Calculated properties

[PBE+D3(BJ)] H16As3PF4 in Cm, #8: mean distance from P to its 3 nearest neighbours = 1.422 Å, mean distance from As to its 3 nearest neighbours = 1.519 Å